formula  space group  functional  result
La2Ag3Zn4Al  P-4m2  r2SCAN  ε2^inter(0.5 eV) 119; ε2^inter(0.75 eV) 59; ε2^inter(1 eV) 33; ε2^inter(1.25 eV) 23; ε2^inter(1.5 eV) 15; ε2^inter(2 eV) 13
ordered Ba0.5Sr0.5CaIn  P-3m1, no. 164  r2SCAN  ε2^inter(0.5 eV) 51; ε2^inter(0.75 eV) 25; ε2^inter(1 eV) 19; ε2^inter(1.25 eV) 16; ε2^inter(1.5 eV) 17; ε2^inter(2 eV) 14
Sr2Au3Ga4Si  P-4m2, no. 115  r2SCAN  ε2^inter(3 eV) 11; ε2^inter(5 eV) 5.6
ScIr3B3  P6_3/m, no. 176  r2SCAN  ε2^inter(0.5 eV) 70; ε2^inter(0.75 eV) 39; ε2^inter(1 eV) 29; ε2^inter(1.25 eV) 26; ε2^inter(1.5 eV) 24; ε2^inter(2 eV) 16
RuZn15  P-6m2, no. 187  r2SCAN  ε2^inter(0.5 eV) 136; ε2^inter(0.75 eV) 74; ε2^inter(1 eV) 43; ε2^inter(1.25 eV) 30; ε2^inter(1.5 eV) 25; ε2^inter(2 eV) 28
LaYPd4  F-43m, no. 216  r2SCAN  ε2^inter(0.5 eV) 65; ε2^inter(0.75 eV) 57; ε2^inter(1 eV) 52; ε2^inter(1.25 eV) 29; ε2^inter(1.5 eV) 30; ε2^inter(2 eV) 18
Ag3Sc3SnSe8  R-3m, no. 166  r2SCAN  ε2^inter(3 eV) 6.7; ε2^inter(5 eV) 11
Mg2In9Sn  P4/mmm  r2SCAN  ε2^inter(3 eV) 4.2; ε2^inter(5 eV) 0.94
SnTaSe2  C2, no. 5  r2SCAN  ε2^inter(3 eV) 8.4; ε2^inter(5 eV) 9.0
Cu2GaAl  Pmmn  r2SCAN  ε2^inter(3 eV) 16; ε2^inter(5 eV) 7.0
Ca3Au2Al7  R-3m  r2SCAN  ε2^inter(0.5 eV) 87; ε2^inter(0.75 eV) 50; ε2^inter(1 eV) 34; ε2^inter(1.25 eV) 29; ε2^inter(1.5 eV) 22; ε2^inter(2 eV) 19
AgBr2  C2/m, no. 12  r²SCAN+rVV10  ε2^inter(0.5 eV) 0.01; ε2^inter(0.75 eV) 0.50; ε2^inter(1 eV) 2.3; ε2^inter(1.25 eV) 5.3; ε2^inter(1.5 eV) 8.1; ε2^inter(2 eV) 3.8
Ag4Au3  Immm, no. 71  r2SCAN  ε2^inter(0.5 eV) 52; ε2^inter(0.75 eV) 29; ε2^inter(1 eV) 12; ε2^inter(1.25 eV) 6.1; ε2^inter(1.5 eV) 3.6; ε2^inter(2 eV) 1.4
MgCoIrGa  F-43m, no. 216  r2SCAN  ε2^inter(0.5 eV) 26; ε2^inter(0.75 eV) 27; ε2^inter(1 eV) 25; ε2^inter(1.25 eV) 34; ε2^inter(1.5 eV) 40; ε2^inter(2 eV) 22
TiRhPdIn  F-43m, no. 216  r2SCAN  ε2^inter(3 eV) 19; ε2^inter(5 eV) 6.8
Ca3Ni4Al4  I-43m, no. 217  r2SCAN  ε2^inter(0.5 eV) 96; ε2^inter(0.75 eV) 73; ε2^inter(1 eV) 37; ε2^inter(1.25 eV) 26; ε2^inter(1.5 eV) 19; ε2^inter(2 eV) 11